Simulation summary

rhombohedral thallium arsenic selenide (Tl₃AsSe₃) (R3m), neutral arsenic antisite on the thallium site (As_Tl), 28-atom supercell, referenced to the pure elements / DFT (r2SCAN) (remark: doubtful) / E_f 2.2 eV
NaLiNb2O6 (R3), neutral Na-on-Li antisite, 40-atom cell, from the pure elements / DFT (PBE) / E_f 0.4 eV
Ni (I4/mmm), under +1.5% of biaxial strain in the (001) plane / DFT (PBE) / cell length a 2.525 Å / c lattice constant 3.460 Å
Ge3Si (P3m1), (11-20) surface, 7.9 Å film, hydrogen-capped / DFT (PBEsol) / electron affinity χ 3.3 eV